{"compound": "gas-phase ion-pair formation e⁻ + Mg(NMe2)(OH) → Mg(NMe2)⁺ + OH⁻ + e⁻", "method": "CCSD(T)//ωB97X-D3(BJ)", "remark": "not checked against measurements; a ground state's spin is unsure", "thermochemical threshold energy at 0 K [eV]": 9.96}
{"compound": "reaction InH2(NH2)(g) + e⁻ → InH2⁺(g) + NH2(g) + 2e⁻", "method": "PBE0-D3(BJ)//ωB97X-D3(BJ)", "remark": "not checked against measurements", "thermochemical threshold energy at 0 K [eV]": 9.86}
{"compound": "dissociative electron ionisation of an isolated SnF3Br molecule into SnF3⁺, atomic bromine and 2 outgoing electrons", "method": "r²SCAN-D4//ωB97X-D3(BJ)", "remark": "not checked against measurements", "thermochemical threshold energy at 0 K [eV]": 13.22}
{"compound": "reaction Ir(OH)3(g) + e⁻ → Ir(OH)2⁺(g) + OH(g) + 2e⁻", "method": "ωB97M-V//ωB97X-D3(BJ)", "remark": "not checked against measurements; includes a large, rough spin-orbit shift", "thermochemical threshold energy at 0 K [eV]": 11.78}
{"compound": "electron-induced loss of a singly charged bromine cation from gas-phase PtBr4 leaving neutral PtBr3 and 2 free electrons", "method": "ωB97M-V//ωB97X-D3(BJ)", "remark": "not checked against measurements; a ground state's spin is unsure", "thermochemical threshold energy at 0 K [eV]": 12.93}
{"compound": "electron ionization of gaseous SiCl(NH2)2 with neutral loss of SiCl(NH2) to leave NH2⁺ and 2 free electrons", "method": "PBE0-D3(BJ)//ωB97X-D3(BJ)", "remark": "not checked against measurements", "thermochemical threshold energy at 0 K [eV]": 13.69}
{"compound": "the gas-phase dissociative electron attachment e⁻ + AsMe2(NCO) → AsMe2⁻ + NCO", "method": "ωB97M-V//ωB97X-D3(BJ)", "remark": "not checked against measurements", "thermochemical threshold energy at 0 K [eV]": 2.84}
{"compound": "loss of Cl⁻ from GeCl(NH2)3 on gas-phase electron attachment to leave neutral Ge(NH2)3", "method": "B2GP-PLYP-D3(BJ)//ωB97X-D3(BJ)", "remark": "not checked against measurements", "thermochemical threshold energy at 0 K [eV]": 0.73}